Computed values

1. ordered WTe1.25Se0.75, atomically thin sheet: HSE06@PBE calculated band gap 1.74 eV
2. Mg3HgZn2O6 (P1): HSE06@PBE calculated band gap 2.20 eV